Q: What does ωB97M-V//ωB97X-D3(BJ) give for the gas-phase electron–ReCl4 collision process yielding the ReCl3⁺ fragment ion, a neutral Cl atom and 2 free electrons (remark: not checked against measurements)?
A: The thermochemical reaction threshold ΔE(0 K) is 11.53 eV.

Q: What does CCSD(T)//ωB97X-D3(BJ) give for the gas-phase electron–MoSF4 collision process yielding the MoSF3⁺ fragment ion, a neutral F atom and 2 free electrons (remark: not checked against measurements; some of this molecule's thresholds have a large triples correction)?
A: The thermochemical reaction threshold ΔE(0 K) is 12.94 eV.

Task: estimate the ωB97M-V//ωB97X-D3(BJ) result for the gas-phase electron–ReO2(NH2) collision process yielding the ReO(NH2)⁺ fragment ion, a neutral O atom and 2 free electrons (remark: not checked against measurements).
Answer: thermochemical reaction threshold ΔE(0 K) 15.13 eV

Q: What does B2GP-PLYP-D3(BJ)//ωB97X-D3(BJ) give for the gas-phase dissociative ionization e⁻ + Si(NEt2)(OMe)3 → Si(NEt2)(OMe)2 + OCH3⁺ (rearranged) + 2 e⁻ (remark: not checked against measurements)?
A: The thermochemical reaction threshold ΔE(0 K) is 12.42 eV.

Task: estimate the B2GP-PLYP-D3(BJ)//ωB97X-D3(BJ) result for dissociative electron ionisation of an isolated MnOCl2 molecule giving neutral MnCl2, O⁺ and 2 outgoing electrons (remark: not checked against measurements; the double hybrid and the other functionals disagree; spin-contaminated).
Answer: thermochemical reaction threshold ΔE(0 K) 15.24 eV

Task: estimate the r2SCAN-D4//ωB97X-D3(BJ) result for H⁻ production by DEA to gas-phase SiH(OSiH3) with Si(OSiH3) as the neutral fragment (remark: not checked against measurements).
Answer: thermochemical reaction threshold ΔE(0 K) 2.33 eV

Q: What does CCSD(T)//ωB97X-D3(BJ) give for the gas-phase dissociative ionization e⁻ + WCl3(NH2) → WCl3 + NH2⁺ + 2 e⁻ (remark: not checked against measurements)?
A: The thermochemical reaction threshold ΔE(0 K) is 14.67 eV.

Q: What does r2SCAN-D4//ωB97X-D3(BJ) give for dissociative electron ionisation of an isolated InCl2(NC4H8) molecule giving neutral InCl(NC4H8), Cl⁺ and 2 outgoing electrons (ligand: pyrrolidino) (remark: not checked against measurements)?
A: The thermochemical reaction threshold ΔE(0 K) is 16.52 eV.

Task: estimate the B2GP-PLYP-D3(BJ)//ωB97X-D3(BJ) result for the gas-phase ion-pair formation e⁻ + WSCl3 → WCl3⁺ + S⁻ + e⁻ (remark: not checked against measurements; a ground state's spin is unsure).
Answer: thermochemical reaction threshold ΔE(0 K) 11.39 eV

Q: What does B2GP-PLYP-D3(BJ)//ωB97X-D3(BJ) give for the gas-phase dissociative ionization e⁻ + Ti(MeCp)F3 → TiF3⁺ + MeCp + 2 e⁻ (remark: not checked against measurements)?
A: The thermochemical reaction threshold ΔE(0 K) is 12.66 eV.

Task: estimate the B2GP-PLYP-D3(BJ)//ωB97X-D3(BJ) result for the gas-phase ion-pair formation e⁻ + NbMe4 → NbMe3⁺ + CH3⁻ + e⁻ (remark: not checked against measurements).
Answer: thermochemical reaction threshold ΔE(0 K) 9.26 eV

Task: estimate the ωB97M-V//ωB97X-D3(BJ) result for the gas-phase ion-pair formation e⁻ + Si(SiH3)Cl3 → Si(SiH3)Cl2⁺ + Cl⁻ + e⁻ (remark: not checked against measurements).
Answer: thermochemical reaction threshold ΔE(0 K) 8.22 eV

Q: What does PBE0-D3(BJ)//ωB97X-D3(BJ) give for the gas-phase dissociative ionization e⁻ + PH2(tBu) → PH(tBu)⁺ (rearranged) + H + 2 e⁻ (remark: not checked against measurements)?
A: The thermochemical reaction threshold ΔE(0 K) is 9.97 eV.

Q: What does CCSD(T)//ωB97X-D3(BJ) give for dissociative electron ionisation of an isolated HfH2Cl2 molecule giving neutral HfH2Cl, Cl⁺ and 2 outgoing electrons (remark: not checked against measurements)?
A: The thermochemical reaction threshold ΔE(0 K) is 18.41 eV.

Q: What does B2GP-PLYP-D3(BJ)//ωB97X-D3(BJ) give for the gas-phase ion-pair formation e⁻ + SiH4 → SiH3⁺ + H⁻ + e⁻ (remark: not checked against measurements)?
A: The thermochemical reaction threshold ΔE(0 K) is 11.33 eV.

Q: What does B2GP-PLYP-D3(BJ)//ωB97X-D3(BJ) give for the fragmentation of gaseous V(SH)2 into V(SH) and SH⁻ upon electron capture (remark: not checked against measurements)?
A: The thermochemical reaction threshold ΔE(0 K) is 1.34 eV.